GaTi6SbH2 (space group P4/mmm) by r2SCAN -> energy of formation -0.48 eV/atom
Mg2LiSbP (space group P3m1) by rev-vdW-DF2 -> energy of formation -0.44 eV/atom
Tl2Ag2HgZn3As4Se12 (space group P1) by r2SCAN -> energy of formation -0.35 eV/atom
Sc4NiIr2 (space group R-3m) by r2SCAN -> energy of formation -0.86 eV/atom
Sr3Si4As (space group R-3m) by r²SCAN+rVV10 -> energy of formation -0.58 eV/atom
Al2GaInS4 (space group I422) by r2SCAN -> energy of formation -0.88 eV/atom
Se9Te3 (space group R3) by r²SCAN+rVV10 -> energy of formation 0.02 eV/atom
In3S4 (space group Cmmm) by r2SCAN -> energy of formation -0.71 eV/atom